- La2 Mg1 S6 Si1 [R-3, #148]: SevenNet-0 (machine-learned potential) (remark: without LO-TO splitting) maximum zone-center phonon frequency (no LO-TO splitting) 379 cm-1
- B2 Pu1 Ru3 [P6/mmm, #191]: DFT-r2SCAN average DOS within approximately ±0.2 eV of the Fermi level 0.931 states/eV per atom, spin polarization around the Fermi energy 59.18 %, maximum local spin moment 4.764 Bohr magnetons
- Hf2 In1 Mo1 [P4/mmm, #123]: MACE-MPA-0 (machine-learned potential) C44 71.14 GPa, Hill-averaged Poisson ratio 0.314, longitudinal sound velocity v_l (polycrystalline) 4.361 km/s, speed of sound (shear waves, polycrystal) 2.272 km/s, elastic-constant Debye temperature T_D 279.1 K
- C14H4S12 [P-1, #2]: N12-SX theoretical direct band gap 2.152 eV
- Ag3 As1 O3 [R3c, #161], biaxially strained by +1.5% in the (0001) plane: MACE-MPA-0+D3(BJ) (machine-learned potential) mean atomic volume 14 Å^3/atom
- Os1 Rb3 Se4 [I4/mmm, #139]: PBEsol+SOC average DOS within approximately ±0.2 eV of the Fermi level 0.673 states/eV per atom, maximum local spin moment 0.490 Bohr magnetons, largest single-atom μ_orb (magnitude) 0.013 Bohr magnetons
- Co1 Ge1 Ta1 [F-43m, #216]: DFT (LDA) theoretical energy band gap 1.2 eV
- Cu3Au-type TiPt3, uniaxial strain ∥ [001]: -0.5%: rMS-RPBEl ⟨v_F⟩ 2.875 10⁵ m/s, strain-induced change in total energy 0.257 meV atom⁻¹, σ_uniaxial (tensile > 0) -1.179 GPa
- Cu2SO4 [P2/c]: HSEsol theoretical direct band gap 2.611 eV
- Hf2 S6 V1 [R-3, #148], under 2 GPa pressure: r2SCAN+D3(BJ) (remark: doubtful) absorption index k at 589 nm 1.215
- Ni5Sn [R32], spins ferromagnetic: DFT-PBEsol average DOS within approximately ±0.4 eV of the Fermi level 1.521 states/eV per atom, spin polarization around the Fermi energy -3.55 %, maximum local spin moment 0.058 Bohr magnetons
- Al5 As1 N3 P1 [R3m, #160]: DFT-PBEsol mean atomic volume 14 Å^3/atom
- Ca2 I1 Sb1 [P3m1, #156]: PET-OMat-S+D3(BJ) (machine-learned potential) heat of formation -1.3 eV/atom
- K3SeF [Pm-3m], on the lattice of K3TeF: PET-OMat-S (machine-learned potential) Hill shear modulus 10.42 GPa, E_VRH 25.34 GPa, C11 32.69 GPa, C12 5.97 GPa, C44 8.81 GPa, Hill-averaged Poisson ratio 0.216
- Mo2 Ni3 Ru3 [P-6m2, #187]: DFT-HSE06 (remark: doubtful: it includes the strain energy of another functional's geometry) heat of formation 0.0 eV/atom
- W4Al3 [I4/mmm]: PET-OMAD-S (machine-learned potential) min. optical phonon freq. at Γ (imag. as negative) 83.92 cm-1
- Ca1 P1 Te1 Y1 [R3m, #160]: DFT (LDA) (remark: doubtful: the gap is so narrow that the bands may be crossed or inverted) theoretical energy band gap 0.1 eV
- HgZn5S5Se [P3m1]: DFT-r2SCAN Hill shear modulus 29.68 GPa, E_VRH 78.24 GPa, C11 110.1 GPa, C12 52.92 GPa, C13 44.19 GPa
- CoNi2Zn [P4mm]: DFT-PBEsol magnetic moment per atom 0.6 μ_B/atom
- Al4 Ho1 Ni4 Zn4 [I4/mmm, #139]: DFT-PBE unit-cell edge length a 8.617 Å, c-axis length 4.970 Å
- Pt4Ag2InGa [P4/mmm], -2% biaxial strain in the (001) plane: DFT-PBEsol theoretical energy band gap 0.0 eV
- As1 Ge2 La4 Ni4 P1 [Imm2, #44]: PET-MAD-S 1.6 (machine-learned potential) mean atomic volume 20 Å^3/atom
- In2 N6 Sc3 Y1 [Amm2, #38]: AM05 (remark: doubtful) hole effective mass (harmonic mean over directions) 0.438 mₑ
- Al1 Br1 S1 [C2/m, #12]: HSE06+D3 mean atomic volume 28 Å^3/atom